First-principles data

With DFT (r2SCAN), we obtain for Li2PtH6 [Fm-3m] an E_form of -0.43 eV/atom.

Calculations on Fe₉C [P6₃mc, no. 186] with DFT (r2SCAN) yield a volume of 11.4 Å³/atom.

With DFT (r2SCAN), we obtain for CrRe₂IrPd₂ [Ima2, no. 46] a volume of 14.5 Å³/atom.

Calculations on NiGeWO6 [P-421m] with r2SCAN+U (remark: the magnetic order is undecided) yield a maximum local moment m_max of 1.66 Bohr magnetons, a saturation magnetization of 0.25 T and an energy of the lowest non-ferromagnetic order relative to the ferromagnetic state of 0.0 meV per magnetic atom.

Calculations on Ba₂CoS₃ [Pnma, no. 62] with DFT (r2SCAN) yield a mass per unit volume of 4.50 g/cm3 and a cohesion energy of 4.73 eV/atom.

With r2SCAN+U, we obtain for Ni2InAlO5 [P21] a maximum local moment m_max of 1.71 Bohr magnetons, a saturation magnetization of 0.06 T and an energy of the lowest non-ferromagnetic order relative to the ferromagnetic state of -49 meV per magnetic atom.

With a fit to the RPA's screening (on r2SCAN's bands), we obtain for AcS₂ [C2/m, no. 12] a screening wave vector of 1.28 Å⁻¹.

With hybrid DFT (HSE06), we obtain for Ba₃SrCa₄Re₈O₂₄ [Pm, no. 6] a calculated band gap Eg of 1.49 eV.

With r2SCAN+rVV10, we obtain for Co₃AsP [P2₁/m, no. 11] a volume of 11.9 Å³/atom.

Calculations on ZrOSe [R3̄m, no. 166] (spin-restricted) with r2SCAN+rVV10 yield a volume of 18.0 Å³/atom.

Calculations on MgZrAs₂Se₆ [Pm, no. 6] with r2SCAN+rVV10 yield a volume of 24.2 Å³/atom.

Calculations on Mo₉Si [P1̄, no. 2] with DFT (r2SCAN) yield an E_form of -0.05 eV/atom.

With DFT (r2SCAN), we obtain for Ti11CrAl6N6 [P31m] an E_form of -1.21 eV/atom.

With DFT (r2SCAN), we obtain for TiTa₃C [P2₁/m, no. 11] an E_hull (compound itself excluded from the hull) of 37 meV/atom, a cohesion energy of 7.64 eV/atom and a DOS at EF of 0.78 per eV per atom.

Calculations on Mg₄In₂O₆(O₂) [P1, no. 1] with DFT (r2SCAN) yield an E_form of -2.24 eV/atom.

Calculations on a ZrNb₅C₅(201̄) slab [C2/m, no. 12] with DFT (r2SCAN) yield an E_surf of 1.93 J m-2.

Calculations on TiF4 [I4/mmm] with r2SCAN+U+rVV10 yield a calculated min. direct gap of 3.70 eV.

Calculations on HfVMnC [I4mm, no. 107] with DFT (r2SCAN) yield a modulus of elasticity in shear of 119 GPa and a Young's modulus of 282 GPa.

With DFT (r2SCAN), we obtain for SrCaSc₂O₅ [Cmcm, no. 63] a magnetization M of 0.00 μB per atom.

Calculations on Ti₂Ni₃As₄ [P2₁/m, no. 11] with r2SCAN+rVV10 yield a volume of 14.7 Å³/atom.

Calculations on Li₄SeO₅ [C2/c, no. 15] with DFT (r2SCAN) yield a magnetization M of 0.00 μB per atom.

Calculations on ZrTaV₂Se₆ [P2₁/m, no. 11] with r2SCAN+rVV10 yield a volume of 21.4 Å³/atom.

With PBEsol+DMFT at 600 K with a fixed double counting, we obtain for Ca₂CoSn₅ [I4̄2d, no. 122] (double counting: fixed, bands: pbesol, kelvin: 600) a proportion of states on the magnetic ions at the poorer edge of the DMFT band gap, defined as 0 if the gap is absent or set by a broad band of 0.00 %.

With r2SCAN+U, we obtain for Ni₃TiO₅ [P1̄, no. 2] an E_form of -1.90 eV/atom.

Calculations on Sc₇N [P3̄m1, no. 164] with DFT (r2SCAN) yield a mass per unit volume of 3.19 g/cm3, an E_hull (compound itself excluded from the hull) of 15 meV/atom, a cohesion energy of 4.66 eV/atom and a DOS at EF of 0.65 per eV per atom.

With DFT (r2SCAN), we obtain for MgCu [Pm3̄m, no. 221] a volume of 15.2 Å³/atom.

Calculations on AlB₃C₃ [Pnma, no. 62] with DFT (r2SCAN) yield an E_form of -0.07 eV/atom.

Calculations on CuGaAl2O5 [Pmn21] with DFT (r2SCAN) yield an E_form of -2.46 eV/atom.

Calculations on Mn₅PtAs₂ [P4̄m2, no. 115] with r2SCAN+rVV10 yield a volume of 15.3 Å³/atom.

Calculations on V₄MnFe₂ [Cmmm, no. 65] (double counting: fixed, bands: r2scan, kelvin: 600) with r2SCAN+DMFT at 600 K with a fixed double counting yield a proportion of states on the magnetic ions at the poorer edge of the DMFT band gap, defined as 0 if the gap is absent or set by a broad band of 0.00 %.

With DFT (PBEsol), we obtain for Ni₉Ge [P4/m, no. 83] a volume of 10.6 Å³/atom.

Calculations on AgSbTeS [Pnma] with vdW-DF3-opt2 yield an E_form of -0.10 eV/atom.